At the HISS level, the (110) surface of triclinic CuWO4 (P-1) (3.4 Å film) (remark: not the ground state) shows a maximum site-projected spin moment of 0.780 μB.
According to AM05, Si11C (P-4m2, No. 115) has a density of states within about 0.4 eV of the Fermi energy of 0.065 states/eV per atom.
At the GGA-PBEsol level, a Ti3TaRu2(110) slab (P4/mmm, No. 123) (thickness t = 4.3 Å) shows a density of states within about 0.2 eV of the Fermi energy of 1.077 states/eV per atom.
At the r2SCAN+rVV10 level, CaMgLa4S6 (P2/m) (remark: doubtful: it includes the strain energy of another functional's geometry) shows an enthalpy of formation of -2.3 eV per atom.
According to vdW-DF2, Sb substituting for Sn (8-fold site) in Ni6Cu4Sn3Bi (Cm) (1 in 9) (remark: doubtful: the cells may differ in a second way, such as a distortion that only some of them made, so their differences needn't come from the stated change) has a density of states within about 0.4 eV of the Fermi energy of 0.552 states/eV per atom.
According to HSE06, a Bi-for-Sb substitution in K3Ag3Sb2 (R-3m, No. 166) (substitution level 1/8) has a calculated max. energy gap near E_F of 1.749 eV and a calculated gap between the highest occupied and lowest unoccupied levels of 1.749 eV.
According to r2SCAN-L, K2LiAlP2 (Ibam) has a direction-averaged hole mass m_h (harmonic mean) of 1.889 m_0.
According to LDA+U, a neutral Rb vacancy (11-fold site) in Rb2CoI4 (P21/m) (28-atom cell) has a total magnetization of the cell of 11 μB and a maximum site-projected spin moment of 2.397 μB.
According to r²SCAN, a VMo(001) slab (Fd-3m, No. 227) (thickness t = 10.6 Å) has an average nearest-neighbor distance of 2.610 Å, a geometric slab thickness excluding atomic radii of 9.126 Å and a minimum distance between any two atoms of 2.566 Å.
At the BEEF-vdW level, Ru2IrCuAl2 (P4/mmm) shows an enthalpy of formation of -0.4 eV per atom.
According to PET-OMAD-S+D3(BJ) (machine-learned potential), Bi5SbS3Te6 (Cm) has a bulk modulus B of 42 GPa.
At the LDA level, Ga substituting for Zn (site 1 of 2) in Ag6Zn6Sn (C2/m) (1 in 12) shows a density of states within about 0.4 eV of the Fermi energy of 0.250 states/eV per atom.
At the r2SCAN+SOC level, a neutral Cu vacancy defect in Mg3AgCu2 (P4/mmm, No. 123) (24-atom cell, μ_i = μ_i(pure element)) (remark: doubtful: it includes the strain energy of another functional's geometry) shows a formation energy of 0.5 eV.
According to rSCAN, a RbCrSe2(11-20) slab (P-3m1, No. 164) (thickness t = 7.6 Å) has a maximum site-projected spin moment of 3.277 μB.
At the GGA-PBEsol level, a Mg6In2N(111) slab (Fm-3m, No. 225) (thickness t = 5.1 Å) shows an E_surf of 0.7 J m⁻².
According to BEEF-vdW, Ge4Si9C (Cm) has a density of states within about 0.4 eV of the Fermi energy of 0.055 states/eV per atom.
At the HSE12+SOC level, a RbAlS2(110) slab (Ama2, No. 40) (thickness t = 5.2 Å) shows a calculated band gap of 3.9 eV.
According to vdW-DF2, BaInAs (Pnma) has a density of states within about 0.4 eV of the Fermi energy of 0.211 states/eV per atom.
According to BEEF-vdW, an YWN2(001) slab (Pnma, No. 62) (thickness t = 15.6 Å) (remark: doubtful) has a WF of 4.5 eV.
At the rSCAN level, Ti3SnO (Cmcm, No. 63) (remark: doubtful: it includes the strain energy of another functional's geometry) shows an enthalpy of formation of -1.3 eV per atom.
According to r²SCAN, a Cu2SiSe3(010) slab (Imm2, No. 44) (thickness t = 11.5 Å) (remark: doubtful: the gap is so narrow that the bands may be crossed or inverted) has a calculated band gap of 0.1 eV.
At the GGA-PBEsol level, a Re-for-Sr substitution (6-fold site) in Sr3SiO5 (P4/ncc, No. 130) (substitution level 1/12) shows a ΔE_sub of 8.4 eV.
At the r2SCAN+SOC level, Mg4In4Sn (I4/mmm, No. 139) shows a density of states within about 0.2 eV of the Fermi energy of 0.406 states/eV per atom.
According to GGA-PBEsol, Sb substituting for Mg (5-fold site) in Mg3BN3 (P4/mmm) (1 in 24) (remark: doubtful) has a calculated max. energy gap near E_F of 0.521 eV.